DFT results

PBEsol run on (11-20) Ti4C2PSe surface [P-6m2], 4.8 Å film finished: workfunction = 4.15 eV
r2SCAN run on VNbO4 [P2/c] finished: volume per atom = 10.9 Å³/atom